DFT results

ωB97M-V/SMD//B3LYP-D4 gives the aqueous cleavage of the Zn-O bond of Zn(OH)(H2O)2-OGa(OH)2(H2O) (a cluster model of an oxide of In, Ga, Zn or Sn, such as IGZO or ITO) by water (3 further explicit waters, in pure water, hydrolysis) (remark: this method missed its lab check; includes the metal's uptake of water; the metal may hold too few waters; forms with a further bridge, which can be much lower, were left out) an electronic energy change on forming the reactant complex from the isolated reactants of -65.4 kJ mol⁻¹, a ΔE‡ for Zn–O cleavage relative to separated reactants of -41.6 kJ mol⁻¹ and a product complex (PC) electronic energy relative to infinitely separated reactants of -49.6 kJ mol⁻¹.

ωB97M-V/SMD//B3LYP-D4 predicts that the aqueous cleavage of the Sn-O bond of Sn(OH)3-OGa(OH)2(H2O) (a cluster model of an oxide of In, Ga, Zn or Sn, such as IGZO or ITO) by oxalic acid (3 further explicit waters, etchant at 1 mol/L, a path on which the metal first binds the new group) (remark: this method missed its lab check; includes the metal's uptake of water; the metal may hold too few waters; forms with a further bridge, which can be much lower, were left out) has an electronic energy change on forming the reactant complex from the isolated reactants of -112.4 kJ mol⁻¹, an electronic energy of TS1 (Sn–O bond formation) relative to the isolated reactants of -113.7 kJ mol⁻¹, an electronic energy of the first intermediate (bond intact, new non-water ligand on the metal) relative to the separated reactants of -166.9 kJ mol⁻¹, a TS2 electronic energy referenced to the free reactants (Sn-O bond-forming step) of -105.9 kJ mol⁻¹, a ΔE$_{el}$ of INT2 vs. separated reactants (scissile bond intact, new non-aqua ligand on the metal) of -195.6 kJ mol⁻¹ and a ΔE(TS3, Sn–O cleavage) relative to isolated reactants of -141.8 kJ mol⁻¹.

ωB97M-V/SMD//B3LYP-D4 predicts that the aqueous cleavage of the B-N bond of B(NH2)(OH)-NHB(NH2)2 (a cluster model of boron nitride) by F⁻ (3 further explicit waters, etchant at 1 mol/L, associative path) (remark: this method missed its lab check) has an electronic energy change on forming the reactant complex from the isolated reactants of -42.0 kJ mol⁻¹, an electronic energy of TS1 (B–F bond formation) relative to the isolated reactants of 11.1 kJ mol⁻¹, an electronic energy change from the separated reactants to the first intermediate (adduct) of -10.7 kJ mol⁻¹, an electronic energy of the hydrogen-transfer transition state (TS2) referenced to the infinitely separated reactants of 22.8 kJ mol⁻¹, an electronic energy of the adduct intermediate IM2 with respect to the separated reactants of 11.2 kJ mol⁻¹ and a ΔE(TS3, B–N cleavage) relative to isolated reactants of 32.8 kJ mol⁻¹.

ωB97M-V/SMD//B3LYP-D4 gives the aqueous cleavage of the Si-O bond of Si(OH)3-OAs(OH)2 (a cluster model of arsenic-doped oxide) by water (helped by H3PO4) (3 further explicit waters, etchant at 1 mol/L, associative path) (remark: this method missed its lab check) an electronic energy change on forming the reactant complex from the isolated reactants of -45.6 kJ mol⁻¹, an electronic energy of TS1 (Si–O bond formation) relative to the isolated reactants of -8.6 kJ mol⁻¹, an electronic energy change from the separated reactants to the first intermediate (adduct) of -16.5 kJ mol⁻¹, an electronic energy of the hydrogen-transfer transition state (TS2) referenced to the infinitely separated reactants of 3.8 kJ mol⁻¹, an electronic energy of the adduct intermediate IM2 with respect to the separated reactants of -4.1 kJ mol⁻¹ and an electronic energy of the third transition state relative to the separated reactants (Si-O breaks and 2 H transfers) of 0.8 kJ/mol.

ωB97M-V/SMD//B3LYP-D4 predicts that hydrolysis of the Si–N bond in the SiCN cluster model Si(OH)$_3$-NHCH$_3$ by H2O in aqueous solution (3 further explicit waters, in pure water, associative path) (remark: this method missed its lab check) has an electronic energy change on forming the reactant complex from the isolated reactants of -48.4 kJ mol⁻¹, an electronic energy of the first saddle point (Si–O bond making with H transfer) relative to the separated-reactant asymptote of -9.1 kJ mol⁻¹, an electronic energy change from the separated reactants to the first intermediate (adduct) of -14.7 kJ mol⁻¹, an electronic energy change from the isolated reactants to transition state 2 (2 transfers of hydrogen) of -10.3 kJ mol⁻¹, an electronic energy of the adduct intermediate IM2 with respect to the separated reactants of -82.2 kJ mol⁻¹ and a ΔE(TS3, Si–N cleavage) relative to isolated reactants of -57.4 kJ mol⁻¹.

ωB97M-V/SMD//B3LYP-D4 gives F⁻ attack on the germanium model cluster Ge(GeH$_3$)$_2$F-GeH$_3$ with Ge–Ge bond rupture in aqueous solution (3 further explicit waters, etchant at 1 mol/L, associative path) (remark: this method missed its lab check) an electronic energy change on forming the reactant complex from the isolated reactants of -30.2 kJ mol⁻¹, an electronic energy change from the separated reactants to the first intermediate (adduct) of -50.6 kJ mol⁻¹, a ΔE$_{el}$(separated reactants → IM2, bond broken and new group on the central atom) of 52.1 kJ mol⁻¹, an electronic energy of the third saddle point (H transfer) relative to the separated-reactant limit of 76.4 kJ mol⁻¹ and a product complex (PC) electronic energy relative to infinitely separated reactants of -40.3 kJ mol⁻¹.

ωB97M-V/SMD//B3LYP-D4 predicts that the Ge-Ge bond-breaking attack of HF$_2$⁻(aq) on the GeH$_2$F-GeH$_3$ cluster model of germanium (3 further explicit waters, etchant at 1 mol/L, associative path) (remark: this method missed its lab check) has an electronic energy change on forming the reactant complex from the isolated reactants of -27.7 kJ mol⁻¹, an electronic energy change from the separated reactants to the first intermediate (adduct) of -36.2 kJ mol⁻¹, an electronic energy of the second transition state relative to the separated reactants (Ge-F forms, Ge-Ge breaks and H transfer) of 78.9 kJ/mol, a ΔE$_{el}$(separated reactants → IM2, bond broken and new group on the central atom) of 60.2 kJ mol⁻¹, an electronic energy of the third saddle point (H transfer) relative to the separated-reactant limit of 70.8 kJ mol⁻¹ and a product complex (PC) electronic energy relative to infinitely separated reactants of -55.5 kJ mol⁻¹.

ωB97M-V/SMD//B3LYP-D4 predicts that the aqueous cleavage of the Si-N bond of Si(NHSiH3)2(NH2)-NH2 (a cluster model of silicon nitride) by water (helped by H2PO4⁻) (3 further explicit waters, etchant at 1 mol/L, associative path) (remark: this method missed its lab check) has an electronic energy change on forming the reactant complex from the isolated reactants of -43.3 kJ mol⁻¹, an electronic energy of TS1 (Si–O bond formation) relative to the isolated reactants of -38.5 kJ mol⁻¹, an electronic energy change from the separated reactants to the first intermediate (adduct) of -84.6 kJ mol⁻¹, an electronic energy of the hydrogen-transfer transition state (TS2) referenced to the infinitely separated reactants of -37.8 kJ mol⁻¹, an electronic energy of the adduct intermediate IM2 with respect to the separated reactants of -99.5 kJ mol⁻¹ and an electronic energy of the third transition state (formation of the Si–O bond) with respect to the isolated reactants of -66.7 kJ mol⁻¹.

ωB97M-V/SMD//B3LYP-D4 predicts that HF-induced Si–C bond rupture in Si(OH)F$_2$-CH$_2$SiH$_3$ (a molecular model of SiC or SiCO) in aqueous media (3 further explicit waters, etchant at 1 mol/L, associative path) (remark: this method missed its lab check) has an electronic energy change on forming the reactant complex from the isolated reactants of -30.3 kJ mol⁻¹, a ΔE$_{el}$(separated reactants → TS1, Si–F formation + 2 H transfers) of 7.4 kJ mol⁻¹, a ΔE$_{el}$(separated reactants → intermediate adduct) of -37.3 kJ mol⁻¹, an E$_{elec}$(TS2, Si–C breaking and H transfer) − E$_{elec}$(separated reactants) of 96.0 kJ mol⁻¹ and a product complex (PC) electronic energy relative to infinitely separated reactants of -116.6 kJ mol⁻¹.

ωB97M-V/SMD//B3LYP-D4 predicts that hydrolysis of the Si–O bond in the SiO$_2$ cluster model Si(OSiH$_3$)(OH)F-OSiH$_3$ by H2O in aqueous solution (3 further explicit waters, in pure water, associative path) (remark: this method missed its lab check) has an electronic energy change on forming the reactant complex from the isolated reactants of -37.7 kJ mol⁻¹, an electronic energy of TS1 (Si–O bond formation) relative to the isolated reactants of -21.1 kJ mol⁻¹, an electronic energy change from the separated reactants to the first intermediate (adduct) of -25.1 kJ mol⁻¹, an electronic energy change from the isolated reactants to transition state 2 (3 transfers of hydrogen) of 7.7 kJ mol⁻¹, an electronic energy of the adduct intermediate IM2 with respect to the separated reactants of -12.1 kJ mol⁻¹ and a ΔE(TS3, Si–O cleavage) relative to isolated reactants of -8.1 kJ mol⁻¹.

ωB97M-V/SMD//B3LYP-D4 predicts that the aqueous cleavage of the Sn-O bond of Sn(CH3)(OH)2-OSn(OH)2CH3 (a cluster model of a tin-oxo resist) by HF2⁻ with NH4⁺ (3 further explicit waters, etchant at 1 mol/L, its parts already together, a path on which the metal first binds the new group) (remark: this method missed its lab check; includes the metal's uptake of water; the metal may hold too few waters; forms with a further bridge, which can be much lower, were left out) has an electronic energy change on forming the reactant complex from the isolated reactants of -64.8 kJ mol⁻¹, an electronic energy of TS1 (Sn–F bond formation) relative to the isolated reactants of -62.9 kJ mol⁻¹, an electronic energy of the first intermediate (bond intact, new non-water ligand on the metal) relative to the separated reactants of -119.2 kJ mol⁻¹, a TS2 electronic energy referenced to the free reactants (Sn-F bond-forming step) of -73.4 kJ mol⁻¹, a ΔE$_{el}$ of INT2 vs. separated reactants (scissile bond intact, new non-aqua ligand on the metal) of -111.8 kJ mol⁻¹ and a ΔE$_{elec}$ of the third TS (2 H transfers) relative to the isolated reactants of -82.4 kJ mol⁻¹.

ωB97M-V/SMD//B3LYP-D4 predicts that the aqueous cleavage of the Ge-F bond of Ge(OH)3-F by OH⁻ (3 further explicit waters, etchant at 1 mol/L, associative path) (remark: this method missed its lab check) has an electronic energy change on forming the reactant complex from the isolated reactants of -94.3 kJ mol⁻¹, a ΔE$_{el}$(separated reactants → TS1, Ge–O formation + 2 H transfers) of -66.1 kJ mol⁻¹, a ΔE$_{el}$(separated reactants → intermediate adduct) of -136.4 kJ mol⁻¹, an electronic energy of the germanium–fluorine bond cleavage transition state (TS2) referenced to the infinitely separated reactants of -115.0 kJ mol⁻¹ and a product complex (PC) electronic energy relative to infinitely separated reactants of -127.5 kJ mol⁻¹.

ωB97M-V/SMD//B3LYP-D4 predicts that the aqueous cleavage of the Si-C bond of Si(CH3)3-CH3 (a cluster model of a low-k organosilicate) by F⁻ (3 further explicit waters, etchant at 1 mol/L, direct path with no adduct) (remark: this method missed its lab check) has an electronic energy change on forming the reactant complex from the isolated reactants of -24.5 kJ mol⁻¹, an electronic energy of the transition state relative to the separated reactants (Si-F forms, Si-C breaks and 2 H transfers) of 135.8 kJ/mol and a product complex (PC) electronic energy relative to infinitely separated reactants of -53.0 kJ mol⁻¹.

ωB97M-V/SMD//B3LYP-D4 gives the aqueous cleavage of the Si-C bond of Si(OH)3-CH2SiH3 (a cluster model of SiC or SiCO) by H3PO4 (3 further explicit waters, etchant at 1 mol/L, dissociative path) (remark: this method missed its lab check) an electronic energy change on forming the reactant complex from the isolated reactants of -50.5 kJ mol⁻¹, an electronic energy of the first transition state relative to the separated reactants (H transfer) of 89.8 kJ/mol, an electronic energy of the first intermediate relative to the separated reactants (with the bond whole) of 77.7 kJ/mol, an E$_{elec}$(TS2, Si–C breaking and H transfer) − E$_{elec}$(separated reactants) of 96.1 kJ mol⁻¹, an electronic energy of the second intermediate relative to the separated reactants (with the bond broken and nothing in its place) of 64.1 kJ/mol and an electronic energy of the third saddle point (H transfer) relative to the separated-reactant limit of 67.9 kJ mol⁻¹.

ωB97M-V/SMD//B3LYP-D4 gives the wet-etch step in which aqueous H$_2$O$_2$ breaks the In-O bond of the In$_2$O$_3$ cluster model In(OH)$_2$(H$_2$O)-OIn(OH)$_2$(H$_2$O) while keeping its own O-O bond (3 further explicit waters, etchant at 1 mol/L, a path on which the metal first binds the new group) (remark: this method missed its lab check; includes the metal's uptake of water; the metal may hold too few waters; forms with a further bridge, which can be much lower, were left out) an electronic energy change on forming the reactant complex from the isolated reactants of -103.3 kJ mol⁻¹, an electronic energy of TS1 (In–O bond formation) relative to the isolated reactants of -89.1 kJ mol⁻¹, an electronic energy of the first intermediate (bond intact, new non-water ligand on the metal) relative to the separated reactants of -108.5 kJ mol⁻¹, an electronic energy change from the isolated reactants to transition state 2 (2 transfers of hydrogen) of -73.9 kJ mol⁻¹, a ΔE$_{el}$ of INT2 vs. separated reactants (scissile bond intact, new non-aqua ligand on the metal) of -112.8 kJ mol⁻¹ and a ΔE(TS3, In–O cleavage) relative to isolated reactants of -65.0 kJ mol⁻¹.

ωB97M-V/SMD//B3LYP-D4 gives Si nitride Si-N scission by H$_2$SO$_4$ (Si(NH$_2$)$_3$-NHSiH$_3$ cluster, aqueous phase) (3 further explicit waters, etchant at 1 mol/L, its parts already together, associative path) (remark: this method missed its lab check) an electronic energy change on forming the reactant complex from the isolated reactants of -106.8 kJ mol⁻¹, an electronic energy of TS1 (Si–O bond formation) relative to the isolated reactants of -101.2 kJ mol⁻¹, an electronic energy change from the separated reactants to the first intermediate (adduct) of -132.1 kJ mol⁻¹, an electronic energy of the hydrogen-transfer transition state (TS2) referenced to the infinitely separated reactants of -127.7 kJ mol⁻¹, an electronic energy of the adduct intermediate IM2 with respect to the separated reactants of -175.6 kJ mol⁻¹ and an electronic energy of the third saddle point (H transfer) relative to the separated-reactant limit of -174.5 kJ mol⁻¹.

ωB97M-V/SMD//B3LYP-D4 gives silicon–oxygen bond rupture by F⁻ in water for the Si(OH)$_3$–OAl(OH)$_2$(H$_2$O) cluster representing aluminum silicate (3 further explicit waters, etchant at 1 mol/L, associative path) (remark: this method missed its lab check; includes the metal's uptake of water; the metal may hold too few waters; forms with a further bridge, which can be much lower, were left out) an electronic energy change on forming the reactant complex from the isolated reactants of -101.3 kJ mol⁻¹, an electronic energy of TS1 (Si–F bond formation) relative to the isolated reactants of -30.5 kJ mol⁻¹, a ΔE$_{el}$(separated reactants → intermediate adduct) of -86.0 kJ mol⁻¹, an electronic energy of the silicon–oxygen bond cleavage transition state (TS2) referenced to the infinitely separated reactants of -75.6 kJ mol⁻¹ and a product complex (PC) electronic energy relative to infinitely separated reactants of -89.9 kJ mol⁻¹.

ωB97M-V/SMD//B3LYP-D4 gives the aqueous cleavage of the Si-O bond of Si(OSiH3)2(OH)-OSiH3 (a cluster model of SiO2) by H2SO4 (3 further explicit waters, etchant at 1 mol/L, its parts already together, associative path) (remark: this method missed its lab check) an electronic energy change on forming the reactant complex from the isolated reactants of -45.4 kJ mol⁻¹, an electronic energy of the first saddle point (Si–O bond making with H transfer) relative to the separated-reactant asymptote of -1.8 kJ mol⁻¹, a ΔE$_{el}$(separated reactants → intermediate adduct) of -13.0 kJ mol⁻¹, an electronic energy of the silicon–oxygen bond cleavage transition state (TS2) referenced to the infinitely separated reactants of -8.1 kJ mol⁻¹ and a product complex (PC) electronic energy relative to infinitely separated reactants of -33.7 kJ mol⁻¹.

ωB97M-V/SMD//B3LYP-D4 predicts that the aqueous oxidation of the Ge-Si bond of GeH(SiH3)2-SiH3 (a cluster model of SiGe) by H2O2 (3 further explicit waters, etchant at 1 mol/L, one-step oxidation) (remark: this method missed its lab check) has an electronic energy change on forming the reactant complex from the isolated reactants of -23.2 kJ mol⁻¹, an electronic energy of the transition state relative to the separated reactants (Ge-O forms, Si-O forms, Ge-Si breaks, O-O breaks and 4 H transfers) of 79.3 kJ/mol and a product complex (PC) electronic energy relative to infinitely separated reactants of -443.0 kJ mol⁻¹.

ωB97M-V/SMD//B3LYP-D4 gives the aqueous cleavage of the Ti-O bond of Ti(OH)2F-OTi(OH)3 (a cluster model of TiO2) by water (3 further explicit waters, in pure water, hydrolysis) (remark: this method missed its lab check; includes the metal's uptake of water; the metal may hold too few waters; forms with a further bridge, which can be much lower, were left out) an electronic energy change on forming the reactant complex from the isolated reactants of -69.8 kJ mol⁻¹, a ΔE‡ for Ti–O cleavage relative to separated reactants of -24.6 kJ mol⁻¹ and a product complex (PC) electronic energy relative to infinitely separated reactants of -27.6 kJ mol⁻¹.

ωB97M-V/SMD//B3LYP-D4 predicts that Ge–O bond cleavage in GeF$_3$-OSiH$_3$ (a cluster model of SiGe oxide) by aqueous HF$_2$⁻ (3 further explicit waters, etchant at 1 mol/L, associative path) (remark: this method missed its lab check) has an electronic energy change on forming the reactant complex from the isolated reactants of -24.3 kJ mol⁻¹, an electronic energy change from the separated reactants to the first intermediate (adduct) of -122.9 kJ mol⁻¹, an electronic energy of the second transition state relative to the separated reactants (Ge-F forms and H transfer) of -112.4 kJ/mol, an electronic energy of the adduct intermediate IM2 with respect to the separated reactants of -169.6 kJ mol⁻¹, an electronic energy of the third saddle point (H transfer) relative to the separated-reactant limit of -160.5 kJ mol⁻¹ and an electronic energy of the third intermediate (an adduct) with respect to the isolated reactants of -164.0 kJ mol⁻¹.

ωB97M-V/SMD//B3LYP-D4 gives the SiH(SiH$_3$)$_2$-GeH$_3$ + HO$_2$⁻ reaction in aqueous solution (Si–Ge bond oxidation, SiGe cluster model) (3 further explicit waters, etchant at 1 mol/L, multistep oxidation) (remark: this method missed its lab check) an electronic energy change on forming the reactant complex from the isolated reactants of -34.4 kJ mol⁻¹, an electronic energy of TS1 (Si–O bond formation) relative to the isolated reactants of -24.8 kJ mol⁻¹, a ΔE$_{el}$(separated reactants → intermediate adduct) of -40.9 kJ mol⁻¹, an electronic energy of the second transition state relative to the separated reactants (Ge-O forms, Si-Ge breaks, O-O breaks and H transfer) of -5.1 kJ/mol and a product complex (PC) electronic energy relative to infinitely separated reactants of -459.4 kJ mol⁻¹.

ωB97M-V/SMD//B3LYP-D4 predicts that W-O cleavage by aqueous acetic acid in a WO$_2$(OH)-OWO$_2$OH cluster representing WO$_3$ (3 further explicit waters, etchant at 1 mol/L, a path on which the metal first binds the new group) (remark: this method missed its lab check; includes the metal's uptake of water; the metal may hold too few waters; forms with a further bridge, which can be much lower, were left out) has an electronic energy change on forming the reactant complex from the isolated reactants of -109.8 kJ mol⁻¹, an electronic energy of TS1 (W–O bond formation) relative to the isolated reactants of -65.3 kJ mol⁻¹, an electronic energy of the first intermediate (bond intact, new non-water ligand on the metal) relative to the separated reactants of -98.3 kJ mol⁻¹, an electronic energy of the hydrogen-transfer transition state (TS2) referenced to the infinitely separated reactants of -76.2 kJ mol⁻¹, a ΔE$_{el}$ of INT2 vs. separated reactants (scissile bond intact, new non-aqua ligand on the metal) of -86.7 kJ mol⁻¹ and a product complex (PC) electronic energy relative to infinitely separated reactants of -60.0 kJ mol⁻¹.

ωB97M-V/SMD//B3LYP-D4 gives Ga–P bond scission in GaCl$_2$(H$_2$O)-PH$_2$, a molecular model of GaP, via acidic hydrolysis with H$_3$O⁺ in water (3 further explicit waters, etchant at 1 mol/L, hydrolysis) (remark: this method missed its lab check; includes the metal's uptake of water; the metal may hold too few waters) an electronic energy change on forming the reactant complex from the isolated reactants of -47.0 kJ mol⁻¹, an electronic energy of the first transition state relative to the separated reactants (H transfer) of 2.7 kJ/mol, an electronic energy of the intermediate relative to the separated reactants (with the bond whole and no new group other than water on the metal) of -47.1 kJ/mol, an electronic energy of the gallium–phosphorus bond cleavage transition state (TS2) referenced to the infinitely separated reactants of -39.3 kJ mol⁻¹ and a product complex (PC) electronic energy relative to infinitely separated reactants of -49.4 kJ mol⁻¹.